{"compound": "ordered Mg₀.₅Zn₀.₅O", "space_group": "R3̄m", "system": "under biaxial strain of +2.25% in the (0001) plane", "method": "GGA-PBE", "length of lattice vector a [Å]": 3.106, "lattice parameter c [Å]": 29.34, "calculated density [g/cm^3]": 4.946, "mean nearest-neighbour distance [Å]": 2.161, "shortest center-to-vertex distance in the Zn coordination polyhedron [Å]": 2.180, "longest center-to-vertex distance in the Zn coordination polyhedron [Å]": 2.191}